First-principles data

[r2SCAN+rVV10] bare a-InGaZnO4 surface, surface Zn atom (bonded to 3 O, and to F of the adsorbate; 1.6 Å below the adsorbate-free surface's top heavy atom) beside intact adsorbed WF6, surface coverage 0.86 nm⁻² (remark: one small patch, and a learned potential made the glass; partly dissociated, with a bond stretched by over 18%; a bond of the surface opens): shortest bond length Zn-O = 1.90 Å, longest bond length Zn-O = 2.06 Å, bond length Zn-F (to the adsorbate) = 2.19 Å